B1 MgO, Ni_Mg, charge +1, spin 1/2, about D4h symmetry
functional: PBEsol on HSE06 geometries
net spin on all the Mg atoms: 0.01 electrons
net spin on all the Ni atoms: 0.73 electrons
net spin on all the O atoms: 0.25 electrons